DFT results

1. LaAuInGa$_2$ (No. 44): PET-OMat-S (machine-learned potential) (remark: without LO-TO splitting) highest optical phonon frequency at Γ 211 cm^-1
2. IrCo (P-3m1), (10-10) surface, 4.6 Å film: HISS (remark: doubtful: it includes the strain energy of another functional's geometry) surface energy γ 2.37 J/m2
3. La2RhPtZn4 (Amm2): DFT-r2SCAN lattice parameter along the a axis 7.742 angstrom, b lattice parameter 4.119 angstrom, lattice parameter c 10.01 angstrom
4. GaSBr (No. 31), 2D form, number of layers: 3: rVV10 VBM depth below vacuum 6.60 eV
5. CaCoOS (No. 36), neutral cobalt interstitial, 32-site supercell, all Δμ = 0 relative to the elemental phases: r2SCAN+rVV10 (remark: doubtful: it includes the strain energy of another functional's geometry) ΔE$_f$ 2.16 eV
6. LaPt$_3$Cu$_2$ (No. 191): DFT-r2SCAN density of electronic states g(E) within roughly 0.4 eV on either side of the Fermi level 0.466 states/eV per atom
7. Sn$_2$GePb (No. 12): DFT (LDA) density of electronic states g(E) within roughly 0.4 eV on either side of the Fermi level 0.186 states/eV per atom
8. ordered PbCdS$_{0.5}$Se$_{1.5}$ (No. 1), neutral selenium-site vacancy (site 1 of 3), 32-site supercell, all Δμ = 0 relative to the elemental phases: DFT-PBEsol ΔE$_f$ 2.26 eV
9. CsCl-type MnPd, manganese-site titanium, 1 out of 16: DFT-r2SCAN (remark: not the ground state) density of electronic states g(E) within roughly 0.4 eV on either side of the Fermi level 0.489 states/eV per atom, spin polarisation of the electronic states near the Fermi level -27.82 %, net spin magnetisation per cell 68.57 Bohr magnetons, maximum atom-resolved spin moment 4.281 Bohr magnetons
10. Au$_5$Cu (No. 189), (10-10) surface plane, 12.7 Å slab: DFT-HSE06 (remark: doubtful) work function φ 4.84 eV
11. Ge3Si4 (R-3m), neutral Ge interstitial, 42-atom cell, Si-rich: SevenNet-l3i5 (machine-learned potential) ΔE$_f$ 2.96 eV
12. Ta$_5$Mo$_2$ (No. 166), (0001) surface plane, 6.5 Å slab: DFT (LDA) density of electronic states g(E) within roughly 0.2 eV on either side of the Fermi level 1.551 states/eV per atom
13. ordered Mo$_{0.5}$W$_{0.5}$O$_3$ (No. 99): DFT-HSE06 calculated largest spacing between adjacent energy levels near the Fermi level 1.120 eV, calculated ε(lowest unoccupied) − ε(highest occupied) 1.120 eV
14. CoFe2Se4 (C2/m), (010) surface, 5.2 Å film: BEEF-vdW density of electronic states g(E) within roughly 0.2 eV on either side of the Fermi level 0.698 states/eV per atom, spin polarisation of the electronic states near the Fermi level -28.67 %, maximum atom-resolved spin moment 2.061 Bohr magnetons
15. Zn$_2$In$_3$ (No. 194): DFT-r2SCAN density of electronic states g(E) within roughly 0.4 eV on either side of the Fermi level 0.352 states/eV per atom
16. Nb$_7$V (No. 139): vdW-DF2 density of electronic states g(E) within roughly 0.4 eV on either side of the Fermi level 1.482 states/eV per atom
17. Mg$_{10}$LaPd$_2$ (No. 2), neutral palladium-site vacancy, 26-site supercell, all Δμ = 0 relative to the elemental phases: r2SCAN+SOC (remark: doubtful: it includes the strain energy of another functional's geometry) ΔE$_f$ 2.49 eV
18. Sr2IrRh3 (R-3m): DFT-r2SCAN density of electronic states g(E) within roughly 0.4 eV on either side of the Fermi level 1.027 states/eV per atom
19. KPtO6I (P312): DFT-HSE06 calculated smallest direct gap 4.011 eV
20. CaScCuS$_2$Te (No. 63), neutral calcium-site vacancy, 36-site supercell, all Δμ = 0 relative to the elemental phases: DFT-PBEsol ΔE$_f$ 3.59 eV
21. Na$_5$InO$_4$ (No. 59), (1 0 0) surface plane, 11.0 Å slab: DFT-HSE06 calculated smallest direct gap 2.739 eV
22. ZrVCu$_2$Ge$_4$ (No. 99), germanium-site indium (next to 4 Cu and 4 V), 1 out of 16: DFT-r2SCAN lattice parameter along the a axis 3.713 angstrom, lattice parameter c 8.947 angstrom, doped-site bond distance d$_{avg}$, averaged over the 8 nearest neighbours 2.702 angstrom, change in cell volume per atom 1.379 %
23. Ti$_3$IrCo$_2$ (No. 164): DFT-HSE06 net spin moment 0.44 μ_B/atom
24. In$_2$AlN$_3$ (No. 119): HSE12 calculated E$_g$ 1.93 eV